DFT (PBEsol) gives a (11-20)-oriented GaBP2 surface [#156] (5.2 Å film) a surface energy of 0.79 J/m2.
DFT (PBE) predicts that a (10-10)-oriented PtAu surface [#166] (4.1 Å film) (remark: doubtful: it includes the strain energy of another functional's geometry) has a surface energy of 1.23 J/m2.
SevenNet-0 (machine-learned potential) gives a (010)-oriented Ga2AlAs2Sb surface [#44] (8.3 Å film) a surface energy of 0.47 J/m2.
WC predicts that a (110)-oriented rock-salt NbC surface [#225] (11.0 Å film) (remark: doubtful: it includes the strain energy of another functional's geometry) has a surface energy of 3.32 J/m2. Experimentally, NbC (Fm-3m) has a mean surface energy of 2.35 J/m².
SevenNet-l3i5 (machine-learned potential) gives a (110)-oriented Ga4GeS8 surface [#12] (7.0 Å film) (remark: doubtful: the cells may differ in a second way, such as a distortion that only some of them made, so their differences needn't come from the stated change) a surface energy of -0.02 J/m2.
DFT (PBEsol) gives the (10-10) surface of Sc5AlN6 [P31m] (5.4 Å film) a surface energy of 1.56 J/m2.
DFT (PBEsol) gives the (010) surface of ZnCl2 [Pna21] (7.8 Å film) a surface energy of 0.27 J/m2.
SevenNet-l3i5 (machine-learned potential) gives the (001) surface of CdHfO3 [C2/m] (21.2 Å film) a surface energy of 0.85 J/m2.
DFT (PBE) predicts that the (100) surface of La4BiSb [I4mm] (9.4 Å film) has a surface energy of 0.77 J/m2.
EAM (force field) predicts that a (100)-oriented TiW surface [#11] (10.9 Å film) has a surface energy of 2.30 J/m2.
optB88-vdW predicts that a (001)-oriented ordered Ge0.5Si0.5O2 surface [#4] (21.4 Å film) (remark: doubtful: it includes the strain energy of another functional's geometry) has a surface energy of 1.58 J/m2.
PET-MAD-S 1.6 (machine-learned potential) gives a (001)-oriented B1 YN surface (22.1 Å film) a surface energy of 1.16 J/m2.
vdW-DF-cx predicts that a (10-10)-oriented Hf2S surface [#194] (5.9 Å film) (remark: doubtful: it includes the strain energy of another functional's geometry) has a surface energy of 2.47 J/m2.
DFT (PBE) predicts that the (100) surface of Hf2PbSi [Pmn21] (5.9 Å film) has a surface energy of 1.20 J/m2.
PET-OMat-S (machine-learned potential) predicts that a (11-20)-oriented CuMnSe2 surface [#166] (5.6 Å film) has a surface energy of 0.54 J/m2.
r2SCAN meta-GGA predicts that a (11-20)-oriented TiAl surface [#187] (4.3 Å film) (remark: doubtful: it includes the strain energy of another functional's geometry) has a surface energy of 1.64 J/m2.
DFT (PBEsol) gives the (111) surface of NiCu2 [Fm-3m] (12.7 Å film) (remark: doubtful: it includes the strain energy of another functional's geometry) a surface energy of 1.20 J/m2.
Buckingham (force field) gives the (10-11) surface of TiO2 [P3121] (3.9 Å film) a surface energy of 0.64 J/m2. Experimentally, TiO2 (rutile, P42/mnm) has a mean surface energy of 2.2 J/m² (anhydrous surface).
PET-OMAD-S (machine-learned potential) predicts that the (100) surface of Ti2Ni2In [P42/mnm] (3.4 Å film) has a surface energy of 2.02 J/m2.
PET-OMat-S (machine-learned potential) predicts that a (101)-oriented CuO surface [#131] (10.2 Å film) has a surface energy of 0.67 J/m2.
DFT (PBE) predicts that a (110)-oriented KI surface [#221] (9.2 Å film) has a surface energy of 0.12 J/m2. In the lab, KI (Fm-3m) shows a surface energy of 0.139 J/m² ((001) face, extrapolated to 0 K, cleavage or contact angle).
r2SCAN meta-GGA predicts that a (11-20)-oriented Ag2PdSn surface [#156] (6.1 Å film) (remark: doubtful: it includes the strain energy of another functional's geometry) has a surface energy of 0.72 J/m2.
r2SCAN meta-GGA predicts that the (110) surface of SnPtSe4 [Imma] (5.4 Å film) (remark: doubtful: it includes the strain energy of another functional's geometry) has a surface energy of 0.48 J/m2.
r2SCAN meta-GGA predicts that the (10-10) surface of layered hexagonal AlN [P63/mmc] (11.4 Å film) has a surface energy of 2.09 J/m2.
DFT (PBEsol) gives a (001)-oriented RuPdSi2 surface [#4] (9.4 Å film) a surface energy of 2.04 J/m2.
PET-MAD-S 1.6 (machine-learned potential) predicts that a (100)-oriented MgAl2 surface [#63] (4.2 Å film) has a surface energy of 0.87 J/m2.
PW91 predicts that a (11-20)-oriented ordered PbS0.6Se0.2Te0.2 surface [#160] (4.3 Å film) (remark: doubtful: it includes the strain energy of another functional's geometry) has a surface energy of 0.23 J/m2.
WC gives a (11-20)-oriented SrCuSb surface [#194] (8.9 Å film) a surface energy of 1.00 J/m2.
SevenNet-0 (machine-learned potential) predicts that the (0001) surface of Ni2In3 [P-3m1] (10.6 Å film) has a surface energy of 0.61 J/m2.
r2SCAN meta-GGA predicts that the (110) surface of CsCl-type LaHg [Pm-3m] (11.1 Å film) (remark: doubtful: it includes the strain energy of another functional's geometry) has a surface energy of 0.76 J/m2.
optB88-vdW gives the (10-10) surface of YLiSi [P-62m] (18.0 Å film) a surface energy of 1.46 J/m2.
DFT-LDA predicts that the (001) surface of Te11Se [C2] (5.9 Å film) (remark: doubtful: it includes the strain energy of another functional's geometry) has a surface energy of 0.36 J/m2.